1. SiP<sub>2</sub>O<sub>7</sub> in P6<sub>3</sub>/m, No. 176: hybrid DFT (HSE06) theoretical band gap E<sub>g</sub> 8.2 eV
2. RuCd<sub>8</sub>Hg<sub>3</sub>Se<sub>12</sub> in P1, No. 1: hybrid DFT (HSE06) theoretical band gap E<sub>g</sub> 0.9 eV
3. GaZn<sub>3</sub>O<sub>4</sub> in I-42m, No. 121: DFT (r2SCAN) theoretical band gap E<sub>g</sub> 0.0 eV
4. GeCl<sub>2</sub>F<sub>2</sub> in C2/c, No. 15: hybrid DFT (HSE06) theoretical band gap E<sub>g</sub> 6.1 eV
5. Ru<sub>2</sub>Bi<sub>5</sub>O<sub>12</sub> in C2/m, No. 12: hybrid DFT (HSE06) theoretical band gap E<sub>g</sub> 1.6 eV
6. YNa<sub>5</sub>O<sub>4</sub> in Pbca, No. 61: hybrid DFT (HSE06) theoretical band gap E<sub>g</sub> 3.9 eV
7. Ta<sub>3</sub>LuO<sub>9</sub> in P2<sub>1</sub>/m, No. 11: hybrid DFT (HSE06) theoretical band gap E<sub>g</sub> 4.1 eV
8. Ni<sub>21</sub>Ce<sub>2</sub>B<sub>6</sub> in Fm-3m, No. 225: DFT (r2SCAN) theoretical band gap E<sub>g</sub> 0.0 eV